{"compound": "Sc₂SeTe₂", "system": "two-dimensional structure, uniaxially strained in-plane by +1.2%, normal to a shortest lattice vector", "method": "PBEsol", "mean NN distance [Å]": 2.767, "thickness between the outermost atoms [Å]": 6.616, "shortest center-to-vertex distance in the Sc coordination polyhedron [Å]": 2.616, "longest Sc–neighbour distance in the first coordination sphere [Å]": 3.014, "in-plane lateral strain [%]": -0.268}